| formula | system | functional | remark | log10 of the surface reaction rate constant relative to the adsorbed state, k in s⁻¹, T = 250 °C |
|---|---|---|---|---|
| a-SiO₂ (4.1 OH/nm²) | reaction O-[C8H11O2Si]* + Hf(NMe2)4 → O-Hf(NMe2)3* + [C8H11O2Si]NMe2 (Hf(NMe2)4 = tetrakis(dimethylamido)hafnium) at a full inhibitor layer of trimethoxy(phenyl)silane (bound by SiPh(OMe)3 + H* → SiC8H11O2* + CH4O; 2.1 per nm²), surface cell area 1.45 nm², p = 10 Pa | transition-state theory on optB88-vdW//r²SCAN+rVV10 | not checked against measurements; one patch of a glass that a learned potential made; the slab has a lower form; with estimated vibrations | -7.1 |
| amorphous Si₃N₄ with surface densities of 4.3 NH₂ and 4.3 NH per nm² | reaction [C2F3O2]* + HfCl4 → Cl* + [C2F3O2]HfCl3 at a full inhibitor layer of CF3COOH (bound by CF3COOH + NH2* → C2O2F3* + NH3; 3.4 per nm²), surface cell area 1.16 nm², p = 10 Pa | transition-state theory on ωB97M-V//r²SCAN+rVV10 | not checked against measurements; its edge-sharing tetrahedra may be unusually reactive; one patch of a glass that a learned potential made; the slab has a lower form; with estimated vibrations | -6.9 |